Calculated properties

compound, space group, functional, result
RbYbInTe₃, No. 63, r2SCAN+rVV10, ωp 1.17 eV; Fermi-surface rms average of vF 1.71 ×10⁵ m/s; product of electrical resistivity ρ and carrier mean free path λ 121 ×10⁻¹⁶ Ω m²; minimum unscreened plasma frequency 0.18 eV; highest plasma frequency ωp in any direction 1.79 eV; best-axis ρλ 52.0 ×10⁻¹⁶ Ω m²
K₃TaTe₃S, No. 160, DFT (r2SCAN), r2SCAN band gap without spin-orbit coupling 1.58 eV
RbLi₆IrO₆, No. 166, DFT (r2SCAN), 4p orbital population per Rb atom (occupied states) 5.9; DOS-weighted average of E − E_VBM over occupied Rb 4p states -11.28 eV; 5d orbital population per Ir atom (occupied states) 6.4; DOS-weighted average of E − E_VBM over occupied Ir 5d states -4.43 eV; 2p orbital population per O atom (occupied states) 5.2; DOS-weighted average of E − E_VBM over occupied O 2p states -3.32 eV
Ni₅MnO₄(BO₃)₂, No. 26, r2SCAN+U, main component Vzz of the EFG tensor at Mn 3.91 ×10²¹ V/m²; EFG asymmetry parameter η at the Mn site 0.53; unsigned quadrupole coupling constant (QCC) of Mn 31.2 MHz; highest Mn NQR frequency 8.92 MHz
CaSiP₂, No. 122, r2SCAN shifted to the HSE06 gap, real part of the refractive index at 589 nm with the electric field perpendicular to c 3.28; index of refraction for c-polarized light (589 nm) 3.10
Ag₃BiTe₃, No. 148, r2SCAN+rVV10, main component Vzz of the EFG tensor at Te -14.5 ×10²¹ V/m²; EFG asymmetry parameter η at the Te site 0.23
CrSeBr, No. 156, r2SCAN+rVV10, average atomic basin volume of chromium from Bader analysis 10.6 Å3; average atomic basin volume of selenium from Bader analysis 29.4 Å3; average atomic basin volume of bromine from Bader analysis 29.4 Å3
HfTi₂Pt₉, No. 123, DFT (r2SCAN), electronic density of states N(EF) with SO coupling 0.15 per eV per atom; cohesive energy per atom with spin-orbit coupling (SOC) 6.10 eV/atom